{"formula": "Fe9Co2Pt", "sg": "P4/mmm", "xc": "DFT-LDA", "ΔEf [eV per atom]": 0.02}
{"formula": "Pt4Cu3", "sg": "I4/mmm", "xc": "EAM (force field)", "shear modulus (VRH average) [GPa]": 60.63, "aggregate Young's modulus Y (VRH) [GPa]": 164.8, "elastic stiffness c11 [GPa]": 293.0, "elastic stiffness c12 [GPa]": 142.6, "elastic stiffness c13 [GPa]": 171.4, "elastic stiffness c33 [GPa]": 215.0}
{"formula": "SnPbGe4Si10", "sg": "Amm2", "xc": "DFT (r2SCAN)", "cell volume per atom [Å³ per atom]": 22.5}
{"formula": "Ba3OS2", "sg": "P-3m1", "case": "P3m1 ordered phase, 17% dissimilar pairs", "xc": "LDA (VWN)", "remark": "doubtful: it includes the strain energy of another functional's geometry", "total energy with respect to the P-3m1 configuration with 33% unlike-atom pairs [meV atom⁻¹]": -0.854}
{"formula": "Ta2NiMo6", "sg": "C2/m", "xc": "EAM (force field)", "shear modulus (VRH average) [GPa]": 95.42, "aggregate Young's modulus Y (VRH) [GPa]": 249.7, "isotropic Poisson ratio (VRH)": 0.308, "polycrystalline longitudinal sound velocity [km/s]": 5.426, "vt (polycrystal) [km/s]": 2.857, "Debye temperature ΘD from the average sound velocity [K]": 379.6}
{"formula": "C10H10AuN2Se8", "sg": "P-1", "xc": "PET-OMAD-S+D3(BJ) (machine-learned potential)", "ΔEf [eV per atom]": 0.14}
{"formula": "Cu2PtNiAl4", "sg": "Pmmm", "xc": "optPBE-vdW", "remark": "doubtful: it includes the strain energy of another functional's geometry", "relative energy vs. P4/mmm ordering [meV atom⁻¹]": 9.380}
{"formula": "InGa5P2Sb4", "sg": "P3m1", "case": "+1.5% biaxial strain in the (0001) plane, other dimensions held", "xc": "SOGGA", "elastic strain energy [meV atom⁻¹]": 4.594, "direction-averaged in-plane stress σip (positive for tension) [GPa]": 1.939}
{"formula": "HfZrRu2N4", "sg": "P3m1", "xc": "mBEEF", "electronic density of states near the Fermi level (within about 0.2 eV) [states/eV per atom]": 0.323}
{"formula": "TaNiCo4", "sg": "F-43m", "xc": "DFT (PBEsol)", "theoretical density [g/cm3]": 11.43, "mean NN distance [Å]": 2.424, "lattice parameter a [Å]": 6.512, "average nearest-neighbor distance at the 16-coordinate Ni site [Å]": 2.728}
{"formula": "MnCo7", "sg": "P-6m2", "xc": "DFT-LDA", "remark": "doubtful", "elastic stiffness c13 [GPa]": 140.7, "elastic stiffness c33 [GPa]": 517.6, "elastic stiffness c44 [GPa]": 126.6, "largest on-site spin moment [μB]": 1.616, "magnetocrystalline anisotropy K per atom (K > 0 for an easy axis) [meV atom⁻¹]": -0.003, "magnetocrystalline anisotropy energy per unit volume (positive values favor an easy axis) [MJ/m³]": -0.054}
{"formula": "Co4Fe5Ni", "sg": "P2/m", "xc": "PET-OMat-S (machine-learned potential)", "remark": "without LO-TO splitting", "highest optical phonon frequency at Γ [cm⁻¹]": 289}
{"formula": "Ba2PdNiSb2", "sg": "P-6m2", "xc": "v2-sregTM", "electronic density of states near the Fermi level (within about 0.2 eV) [states/eV per atom]": 0.754, "spin polarisation of the electronic states near the Fermi level [%]": -26.14, "largest on-site spin moment [μB]": 0.257}
{"formula": "AgAlTe2", "sg": "I-42d", "case": "under 4.5 GPa pressure", "xc": "hybrid DFT (HSE06)", "calculated smallest valence-to-conduction band gap at the same k-point [eV]": 2.417, "lab value": "AgAlTe2 (chalcopyrite, I-42d) at ambient pressure: band gap 2.27 eV (direct)"}
{"formula": "LaB6", "sg": "Pm-3m", "xc": "DFT (PBEsol)", "electronic density of states near the Fermi level (within about 0.4 eV) [states/eV per atom]": 0.138, "shear modulus (VRH average) [GPa]": 135.0, "aggregate Young's modulus Y (VRH) [GPa]": 324.1, "isotropic Poisson ratio (VRH)": 0.201, "polycrystalline longitudinal sound velocity [km/s]": 8.663, "vt (polycrystal) [km/s]": 5.301, "lab value": "Young's modulus 479 GPa (298 K), Poisson's ratio 0.2"}
{"formula": "Al5SiS4", "sg": "I4/m", "case": "at 4 GPa", "xc": "HSEsol", "calculated band gap Eg [eV]": 0.00}